DFT results

formula	space group	case	method	remark	W-rich equilibrium activation enthalpy of diffusion via V_W, with its most stable site as the zero of energy [eV]	equilibrium activation energy for diffusion by the W vacancy mechanism, relative to its most stable site (C-rich limit) [eV]
W2C	P-31m	dissolved Hf, rich limits set by the pure elements or spontaneous vacancies, ignoring other compounds	PBEsol on r2SCAN geometries	the same calculation in r2SCAN missed its lab check	4.97	4.87
tungsten carbide	No. 187	La dissolved, rich limits from the elemental reference phases or the onset of spontaneous vacancy formation, neglecting secondary compound phases	DFT-r2SCAN	this method missed its lab check; may not be converged with the cell's size; this route is in doubt	9.07	8.61